Computed values

rev-vdW-DF2 run on WMoTe4 (space group Cm) finished: shortest center-to-vertex distance in the W coordination polyhedron = 2.732 Å, longest W bond length in the first coordination shell = 2.737 Å
PBE+D3(BJ) run on W4S5Te3 (space group Cm) finished: shortest center-to-vertex distance in the W coordination polyhedron = 2.391 Å, longest W bond length in the first coordination shell = 2.732 Å